Within r2SCAN+rVV10, AuMnSe2 in Ibam, orthorhombic is found to have a states at the Fermi level per eV per atom of its element (Mn 3d) of 0.082, a states at the Fermi level per eV per atom of its element (Au 5d) of 0.049 and a states at the Fermi level per eV per atom of its element (Se 4p) of 0.065.
Within DFT-r2SCAN, Zn2MgSr2 in P4/mbm, tetragonal is found to have a states at the Fermi level per eV per atom of its element (Sr 4d) of 1.16 and a states at the Fermi level per eV per atom of its element (Zn 3d) of 0.006.
Within r2SCAN+rVV10, Cs2PaNpSe6 in Fm-3m is found to have a states at the Fermi level per eV per atom of its element (Pa 6d) of 0.009, a states at the Fermi level per eV per atom of its element (Pa 5f) of 0.19, a states at the Fermi level per eV per atom of its element (Np 6d) of 0.030, a states at the Fermi level per eV per atom of its element (Np 5f) of 1.02 and a states at the Fermi level per eV per atom of its element (Se 4p) of 0.83.
Within DFT-r2SCAN, ZnNi3Ti4 in R-3m, rhombohedral is found to have a states at the Fermi level per eV per atom of its element (Ti 3d) of 1.12, a states at the Fermi level per eV per atom of its element (Ni 3d) of 0.53 and a states at the Fermi level per eV per atom of its element (Zn 3d) of 0.022.
Within r2SCAN+rVV10, La8GeSb3Te4 in R-3m, rhombohedral is found to have a states at the Fermi level per eV per atom of its element (Te 5s) of 0.003 and a states at the Fermi level per eV per atom of its element (Te 5p) of 0.066.
Within DFT-r2SCAN, Rh4Sc7Y3 in C2/m, monoclinic is found to have a states at the Fermi level per eV per atom of its element (Y 4d) of 0.78, a states at the Fermi level per eV per atom of its element (Sc 3d) of 0.82 and a states at the Fermi level per eV per atom of its element (Rh 4d) of 0.17.
PtAuZn4 in C2/m was studied in DFT-r2SCAN, where its states at the Fermi level per eV per atom of its element (Pt 5d) equals 0.17, its states at the Fermi level per eV per atom of its element (Au 5d) equals 0.046 and its states at the Fermi level per eV per atom of its element (Zn 3d) equals 0.007.
Within DFT-r2SCAN, Zn6Hf2Y in P6/mmm, hexagonal is found to have a states at the Fermi level per eV per atom of its element (Y 4d) of 0.86, a states at the Fermi level per eV per atom of its element (Hf 5d) of 1.01 and a states at the Fermi level per eV per atom of its element (Zn 3d) of 0.015.
ZnSr3Ge3 in C2/m, monoclinic was studied in DFT-r2SCAN, where its states at the Fermi level per eV per atom of its element (Sr 4d) equals 0.16, its states at the Fermi level per eV per atom of its element (Zn 3d) equals 0.003, its states at the Fermi level per eV per atom of its element (Ge 4s) equals 0.019 and its states at the Fermi level per eV per atom of its element (Ge 4p) equals 0.099.
Al16Co7Sc6 in Fm-3m, cubic was studied in DFT-r2SCAN, where its states at the Fermi level per eV per atom of its element (Sc 3d) equals 0.53, its states at the Fermi level per eV per atom of its element (Co 3d) equals 0.53 and its states at the Fermi level per eV per atom of its element (Al 3p) equals 0.18.
Sn2Pt2Mg in C2/m, monoclinic was studied in DFT-r2SCAN, where its states at the Fermi level per eV per atom of its element (Pt 5d) equals 0.17, its states at the Fermi level per eV per atom of its element (Sn 5s) equals 0.070 and its states at the Fermi level per eV per atom of its element (Sn 5p) equals 0.24.
Ga2MgCa2 in C2/m, monoclinic was studied in DFT-r2SCAN, where its states at the Fermi level per eV per atom of its element (Ca 3d) equals 0.52, its states at the Fermi level per eV per atom of its element (Ga 4s) equals 0.032 and its states at the Fermi level per eV per atom of its element (Ga 4p) equals 0.97.
RhNb4Ti4 in I4/mmm, tetragonal was studied in DFT-r2SCAN, where its states at the Fermi level per eV per atom of its element (Ti 3d) equals 1.47, its states at the Fermi level per eV per atom of its element (Nb 4d) equals 1.26 and its states at the Fermi level per eV per atom of its element (Rh 4d) equals 0.40.
Within DFT-r2SCAN, CdPt6Zr in P4/mmm, tetragonal is found to have a states at the Fermi level per eV per atom of its element (Zr 4d) of 0.21, a states at the Fermi level per eV per atom of its element (Pt 5d) of 0.82 and a states at the Fermi level per eV per atom of its element (Cd 4d) of 0.014.
Within DFT-r2SCAN, MgPd5P in P4/mmm is found to have a states at the Fermi level per eV per atom of its element (Pd 4d) of 0.15 and a states at the Fermi level per eV per atom of its element (P 3p) of 0.32.
SrCaCu2Ga2 in P-3m1 was studied in DFT-r2SCAN, where its states at the Fermi level per eV per atom of its element (Sr 4d) equals 0.55, its states at the Fermi level per eV per atom of its element (Ca 3d) equals 0.44, its states at the Fermi level per eV per atom of its element (Cu 3d) equals 0.13, its states at the Fermi level per eV per atom of its element (Ga 4s) equals 0.034 and its states at the Fermi level per eV per atom of its element (Ga 4p) equals 1.10.